First-principles data

formula & symmetry & theory & remark & mixing enthalpy with respect to P4/mmm Ba$_{2}$HfZrO$_{6}$ and P4/mmm Sr$_{2}$HfZrO$_{6}$ [meV/atom] \\
\hline
BaSrHfZrO$_{6}$ & Pmmm & MACE-MPA-0 (machine-learned potential) & doubtful: the cell and its end members may not have kept one structure & 1.808 \\